Computed values

β-MgMoO4, Pb_Mo center (site 1 of 2), 1 in 4 by DFT-LDA => net spin moment of the cell 2 μB, largest spin moment on one atom 0.461 μB
BaZrSiO5 (C2/c, #15), K_Ba center, 1 in 4 by r²SCAN => net spin moment of the cell 1 μB, largest spin moment on one atom 0.165 μB
shortite Na2Ca2C3O9, Cl_O center (site 3 of 4), 11.1% Cl by DFT-LDA => net spin moment of the cell 1 μB, largest spin moment on one atom 0.293 μB
Gd2O3 (Ia-3), In substituting for Gd (site 1 of 2), 1 in 16 by r²SCAN => net spin moment of the cell 105 μB, largest spin moment on one atom 6.751 μB
ReO3-type WO3, Au_W center, 1 in 8 by GGA-PBEsol (remark: doubtful) => net spin moment of the cell 0.314 μB, largest spin moment on one atom 0.025 μB
Ti3Si5C8 (Pm), P substituting for C (site 3 of 8), 1 in 16 by r²SCAN => net spin moment of the cell 1 μB, largest spin moment on one atom 0.232 μB
La3LuO6 (R-3), neutral Lu interstitial, 40-atom cell by r²SCAN+rVV10 => net spin moment of the cell 1 μB, largest spin moment on one atom 0.027 μB
γ-Mg2SiO4, As_Si center, 1 in 8 by PBEsol+U => net spin moment of the cell 0.999 μB, largest spin moment on one atom 0.205 μB
SnGeS3 (P21/c), Br substituting for S (site 2 of 3), 1 in 24 by r²SCAN+rVV10 => net spin moment of the cell 1 μB, largest spin moment on one atom 0.174 μB
KNa2SbCl6 (R3, #146), Sr_Na center (site 1 of 2), 1 in 8 by PBEsol+D3 => net spin moment of the cell 1 μB, largest spin moment on one atom 0.198 μB
MgMn2SnO6 (R3, #146), N_O center (site 1 of 2), 1 in 24 by AK13 => net spin moment of the cell 31 μB, largest spin moment on one atom 4.379 μB
Pb5Ge3O11 (P3, #143), Bi_Pb center (site 7 of 9), 1 in 15 by r²SCAN+rVV10 (remark: doubtful) => net spin moment of the cell 0.500 μB, largest spin moment on one atom 0.009 μB
Ca3MnN3 (Cmcm), C substituting for N (5-fold site), 1 in 12 by GGA-PBEsol => net spin moment of the cell 0.997 μB, largest spin moment on one atom 1.362 μB
V5S8 (C2/m, #12), Cl_V center (site 3 of 3), 1 in 10 by HISS => net spin moment of the cell 14 μB, largest spin moment on one atom 1.904 μB
SrSnF6 (Fm-3m, #225), In_Sn center, 1 in 4 by r²SCAN => net spin moment of the cell 0.979 μB, largest spin moment on one atom 0.153 μB
ZnGeO3 (Pnma), In substituting for Ge, 1 in 8 by WC (remark: doubtful: the moment doesn't fit the electron count, so bands are partly filled on this k-mesh) => net spin moment of the cell 0.843 μB, largest spin moment on one atom 0.071 μB
Si2CN4 (Aea2, #41), Mn_Si center, 25% Mn by AK13 => net spin moment of the cell 3 μB, largest spin moment on one atom 3.017 μB
Sb2Te5, Sb_Te× center (4-fold site) in a sheet, 35-atom cell by DFT-LDA (remark: doubtful: the moment doesn't fit the electron count, so bands are partly filled on this k-mesh) => net spin moment of the cell 0.657 μB, largest spin moment on one atom 0.048 μB
ScAgP2O7 (C2, #5), Cu_i× center, 33-atom cell by r²SCAN (remark: doubtful) => net spin moment of the cell 0.333 μB, largest spin moment on one atom 0.058 μB
Li8N2Te (I41md), As substituting for Te, 1 in 4 by DD-r²SCANH (remark: doubtful) => net spin moment of the cell 1 μB
CaP4 (P21/c), neutral P vacancy (3-fold site), 30-atom cell by PBEsol+D3(BJ) => net spin moment of the cell 0.998 μB, largest spin moment on one atom 0.198 μB
infinite-layer SrCuO2 (P4/mmm, #123), Re_Sr center, 1 in 8 by r²SCAN (remark: doubtful) => net spin moment of the cell 2.94 μB
MnPt2Se6, neutral Pt vacancy in a sheet, 27-atom cell by GGA-PBEsol => net spin moment of the cell 9 μB, largest spin moment on one atom 3.005 μB
ScInAl2N4 (P3m1, #156), V_Al× center (site 3 of 4), 48-atom cell by PBEsol+SOC => net spin moment of the cell 2.908 μB, largest spin moment on one atom 0.488 μB, largest orbital moment on one atom, in size 0.001 μB
Mn2Ga3 (P4/m, #83), Sn_Ga center (next to 8 Ga and 4 Mn), 1 in 18 by r²SCAN+rVV10 (remark: doubtful) => net spin moment of the cell 37.46 μB
ZnSe, Mn_Zn center, 1 in 16 by r²SCAN => net spin moment of the cell 5 μB, largest spin moment on one atom 4.412 μB
Zn2In3AlO8 (R-3m, #166), Pb_In center, 1 in 6 by N12 (remark: doubtful) => net spin moment of the cell 0.001 μB, largest spin moment on one atom 0.000 μB
MgCu2SiSe4 (Pmn21, #31), Mn_Cu center, 1 in 8 by GGA-PBEsol => net spin moment of the cell 4.074 μB, largest spin moment on one atom 3.648 μB
alpha-MoO3, substitutional vanadium impurity at the Mo site, 12.5% V by DFT-LDA (remark: doubtful: the moment doesn't fit the electron count, so bands are partly filled on this k-mesh) => net spin moment of the cell 0.742 μB, largest spin moment on one atom 0.216 μB
anatase TiO2 (I41/amd, #141), Y_Ti center, 1 in 18 by vdW-DF-cx => net spin moment of the cell 1 μB, largest spin moment on one atom 0.176 μB
CsCaP (P4/nmm, #129), K_Ca center, 1 in 8 by GGA-PBEsol => net spin moment of the cell 1 μB, largest spin moment on one atom 0.149 μB
Li4Ca2MgSi2N6 (C2/m, #12), In_Si center, 1 in 4 by rMS-RPBEl => net spin moment of the cell 1 μB, largest spin moment on one atom 0.187 μB